Simulation summary

At the r2SCAN+rVV10 level, ordered GaSb<sub>0.5</sub>P<sub>0.5</sub> (I-42d, tetragonal) shows an elongation of the Wulff shape of 1.04, an equilibrium morphology flatness of 1, a Wulff area ratio A<sub>hkl</sub>/A<sub>total</sub> for the dominant form of 54 %, an average surface energy of the equilibrium crystal shape of 0.84 J/m², an energy of formation for a particle 5 nanometres in size of -0.166 eV per atom and a sphericity of the equilibrium crystal shape of 0.939.
According to RPBE, a (001)-oriented surface of Hg<sub>5</sub>AgPd<sub>6</sub> (P2/m, monoclinic) has an E<sub>ads</sub>(H) from RPBE of 0.00 eV.
According to r2SCAN, KCrO2 (R-3m) has a G of 80 GPa and a Young's modulus (Y) of 199 GPa.
According to G₀W₀@r2SCAN, Li<sub>2</sub>SiO<sub>3</sub> (Cmc2<sub>1</sub>, orthorhombic) has a theoretical fundamental band gap from G₀W₀ of 9.03 eV.
At the r2SCAN+rVV10 level, Sc4TaN5 (C2/m) shows a ΔH<sub>f</sub> of -2.12 eV per atom.
According to HSE06, as a correction to r2SCAN+rVV10, a (0001)-oriented surface of ScBiTeO<sub>6</sub> (P-31c, trigonal) (against: Si) has an ionization energy I from DFT-HSE06 of 6.02 eV and an E<sub>vac</sub> − E<sub>C</sub> (HSE06) of 2.53 eV.
At the r2SCAN level, beta-AgVO3 (Cm) shows a minimum swap energy ΔE<sub>swap</sub> over pairs of unlike atoms of 2.38 eV.
According to r2SCAN, AlCdCuS<sub>3</sub> (Cm, monoclinic) has a calculated density of 4.05 g/cm3, an energy above the convex hull of competing phases of 28 meV/atom and a cohesion energy of 3.79 eV per atom.
According to r2SCAN, MoZrSi (Pnma, orthorhombic) has an elongation of the Wulff shape of 1.01, an equilibrium morphology flatness of 1.03, a Wulff area ratio A<sub>hkl</sub>/A<sub>total</sub> for the dominant form of 31 %, an average surface energy of the equilibrium crystal shape of 2.37 J/m², an energy of formation for a particle 5 nanometres in size of -0.446 eV per atom and a sphericity of the equilibrium crystal shape of 0.95.
At the r2SCAN+U level, BaFe<sub>2</sub>P<sub>2</sub>O<sub>8</sub> (P2<sub>1</sub>/c, monoclinic) shows a cell volume per atom of 13.2 Å³/atom.
According to r2SCANh, TiGa<sub>24</sub>Si<sub>5</sub>O<sub>48</sub> (P2/m, monoclinic) has a magnetic moment of 0.00 μB/atom.
According to r2SCAN, the (10-12) surface of Hf5Sb3 (P63/mcm) has a workfunction of 3.93 eV.
According to r2SCAN, Ba2SrSeO6 (Fm-3m) has a K<sub>0</sub> of 116 GPa.
According to PBEsol, a (210)-oriented surface of Tc<sub>2</sub>TiSb (Fm-3m, cubic) has a surface formation energy of 2.37 J/m².
At the r2SCAN level, AlOs<sub>3</sub>V<sub>2</sub> (P4/mmm, tetragonal) shows a magnetic moment of 0.00 μB/atom.
At the r2SCAN level, Zr4Al2S (R-3m) shows a K<sub>0</sub> of 101 GPa.
At the RPBE level, a (001)-oriented surface of Ni<sub>2</sub>ZrSi<sub>2</sub> (I4/mmm, tetragonal) (slab: large) shows an E<sub>ads</sub>(N) from RPBE of -1.62 eV.
According to r2SCAN, the (100) surface of Sr3LaMn2O8 (Amm2) has a surface formation energy of 1.07 J/m².
At the r2SCAN level, ordered Cd<sub>0.8</sub>Zn<sub>0.2</sub>S (R3m, rhombohedral) shows an energy separation to the next conduction band at the CBM of 1.23 eV, a smallest energy separation to the next band among states near the valence band maximum of 0.00 eV, a minimum eigenvalue of the hole effective-mass tensor of 0.76 m_0, a highest hole effective mass in any crystal direction of 3.44 m_0, a splitting between the spin-up and spin-down valence band maxima of 0.00 eV and a VB1–VB2 splitting at the VBM of 0.00 eV.
At the r2SCAN level, CoCu<sub>2</sub>O<sub>3</sub> (Pmmn, orthorhombic) shows a calculated density of 6.44 g/cm3, an energy above the convex hull of competing phases of 151 meV/atom and a cohesion energy of 4.35 eV per atom.
According to r2SCAN, IrYO<sub>4</sub> (P2<sub>1</sub>/c, monoclinic) has a G of 60 GPa and a Young's modulus (Y) of 155 GPa.
According to r2SCAN, Cu<sub>5</sub>Na<sub>8</sub>O<sub>10</sub> (Cm, monoclinic) has a ΔH<sub>f</sub> of -1.23 eV per atom.
According to r2SCAN, a (0001)-oriented surface of C40 NbSi<sub>2</sub> (P6<sub>4</sub>22, hexagonal) has a workfunction of 4.03 eV. In the lab, NbSi2 (P6222) shows a work function of 4.2 eV.
According to r2SCAN+rVV10, SnHgAg<sub>2</sub>SeS<sub>3</sub> (P1, triclinic) has a K<sub>0</sub> of 33 GPa.